DFT results

At the DFT-PBEsol level, Ag2In (Fd-3m) shows a lowest optical phonon frequency at Γ (imaginary shown as negative) of -50.43 cm⁻¹.